monoclinic HfO2 in P21/c, S on O's site next to Zr on Hf's site, charge +1, spin 1/2, on the O site with 3 Hf at a mean 2.08 Å, about C1 symmetry, nucleus: O with 3 Hf at 2.08 to 2.14 Å, 2.58 Å from the atom with the most spin | PBEsol on HSE06 geometries (remark: this charge is never the stable one) | isotropic hyperfine interaction with the oxygen-17 nucleus -4.53 MHz | anisotropic ¹⁷O hyperfine coupling constant b (A∥ = a + 2b) -5.46 MHz | e²qQ/h for ¹⁷O -1.12 MHz | spin-up minus spin-down electron count in the atom's Voronoi cell 0.035 electrons
alpha-Al<sub>2</sub>O<sub>3</sub> in R-3c, substitutional Y impurity at the Al site complexed with a substitutional C impurity at the O site, charge 0, spin 1, about C1 symmetry, nucleus: O with 3 Al at 1.83 to 2.02 Å and 1 Y at 2.26 Å, 2.69 Å from the atom with the most spin | DD-PBE0 on HSE06 geometries | isotropic hyperfine interaction with the oxygen-17 nucleus -13.0 MHz | anisotropic ¹⁷O hyperfine coupling constant b (A∥ = a + 2b) -4.32 MHz | e²qQ/h for ¹⁷O 2.80 MHz | spin-up minus spin-down electron count in the atom's Voronoi cell 0.050 electrons